Within r²SCAN, a tetragonal Y-Ir-In compound Y5Ir4In(110) slab (P4/mmm) (4.7 Å film) is found to have a γ_surf of 1.2 J m-2.
triclinic Ag1 O1 P1 S3 Zn1 (P1) was studied in GGA-PBEsol, where its static dielectric constant κ equals 9.